DFT results

Crystal	Symmetry	System	experiment	Method	Result
Ag9InSn2	P-6m2	under biaxial strain of -2.4% in the (11-20) plane	-	DFT (PBE)	lattice constant a 3.073 Å; lattice constant c 28.12 Å; density 9.273 g/cm³; mean distance to the nearest neighbour 2.912 Å; shortest distance from Ag to its first shell of neighbours 2.872 Å; longest distance from Ag to its first shell of neighbours 3.219 Å
TiSiO4	Cmmm	-1.5% uniaxial strain along [100]	-	DFT (PBE)	lattice constant a 6.201 Å; lattice constant b 6.353 Å; lattice constant c 2.823 Å; density 4.179 g/cm³; mean distance to the nearest neighbour 1.828 Å; shortest distance from Ti to its first shell of neighbours 1.922 Å
ThCu2Sn2	P4/nmm	under biaxial strain of +1% in the (001) plane	-	r2SCAN meta-GGA	lattice constant a 4.485 Å; lattice constant c 10.39 Å; density 9.478 g/cm³; mean distance to the nearest neighbour 2.712 Å; longest distance from Th to its first shell of neighbours 3.528 Å; strain normal to the (001) plane -1.413 %
PbSnSbCl	Amm2	-	-	DFT (PBEsol)	lattice constant a 3.479 Å; lattice constant b 4.779 Å; lattice constant c 14.05 Å; density 6.866 g/cm³; mean distance to the nearest neighbour 2.993 Å
Sr2Mn2Zn5F18	P-1	-	-	PBE+U	lattice constant a 6.970 Å; lattice constant b 7.453 Å; lattice constant c 7.728 Å
In8Te2Se5S	-	sheet, -1.5% uniaxial strain in its plane, at right angles to a shortest lattice vector	-	DFT (PBEsol)	lattice constant a 4.076 Å; lattice constant b 13.79 Å; mean distance to the nearest neighbour 2.637 Å; height between the outermost atoms 5.723 Å; shortest distance from S to its first shell of neighbours 2.516 Å; longest distance from S to its first shell of neighbours 2.550 Å
GeSi7	R3m	-1% biaxial strain in the (0001) plane	-	DFT-LDA	lattice constant a 3.807 Å; lattice constant c 37.81 Å; density 2.826 g/cm³; mean distance to the nearest neighbour 2.337 Å; shortest distance from Ge to its first shell of neighbours 2.350 Å; longest distance from Ge to its first shell of neighbours 2.383 Å
GaSn3	Fm-3m	at a pressure of 6 GPa	-	DFT (PBE)	lattice constant a 7.226 Å; density 7.498 g/cm³; mean distance to the nearest neighbour 3.129 Å; shortest distance from Sn to its first shell of neighbours 3.129 Å; longest distance from Sn to its first shell of neighbours 3.129 Å; change in volume -10.01 %
TaNbO4	Pmmm	+0.5% uniaxial strain along [010]	-	r2SCAN meta-GGA	lattice constant a 2.874 Å; lattice constant b 7.037 Å; lattice constant c 7.011 Å; density 7.912 g/cm³; mean distance to the nearest neighbour 2.008 Å; shortest distance from Nb to its first shell of neighbours 2.004 Å
Ti4In2CN	P-3m1	-	-	DFT (PBEsol)	lattice constant a 3.094 Å; lattice constant c 13.88 Å; density 6.454 g/cm³; mean distance to the nearest neighbour 2.311 Å; shortest distance from In to its first shell of neighbours 2.972 Å; longest distance from In to its first shell of neighbours 3.094 Å
chalcopyrite CuInS2	I-42d	-0.75% uniaxial strain along [110]	unstrained CuInS2 (chalcopyrite, I-42d): density = 4.75 g/cm³; unstrained CuInS2 (tetragonal, I-42d): a = 5.517, c = 11.122 Å	DFT (PBEsol)	lattice constant a 5.467 Å; lattice constant c 11.12 Å; density 4.848 g/cm³; mean distance to the nearest neighbour 2.335 Å; shortest distance from In to its first shell of neighbours 2.482 Å; longest distance from In to its first shell of neighbours 2.484 Å
L12 Ni3Pd	-	spin-paired calculation	-	DFT (PBE)	lattice constant a 3.635 Å; density 9.764 g/cm³; mean distance to the nearest neighbour 2.571 Å